PBEsol on HSE06 geometries predicts that Pd at the Al position in aluminum nitride AlN (charge -1, spin 1, about Cs symmetry, nucleus: Al with 4 N at 1.89 to 1.91 Å, 4.94 Å from the atom with the most spin) (remark: the isotropic part lacks core polarization) has a ²⁷Al isotropic hyperfine coupling constant of 6.87 MHz and a ²⁷Al anisotropic hyperfine constant b (A∥ = a + 2b) of 0.78 MHz. PBEsol on HSE06 geometries gives the complex formed by C at the O position and C at the O position in α-Al2O3 (charge +1, spin 1/2, about C1 symmetry, nucleus: Al with 5 O at 1.84 to 2.02 Å and 1 C at 2.10 Å, 3.0 Å from the atom with the most spin) (remark: the isotropic part lacks core polarization) a ²⁷Al isotropic hyperfine coupling constant of 167 MHz and a ²⁷Al anisotropic hyperfine constant b (A∥ = a + 2b) of 10.7 MHz.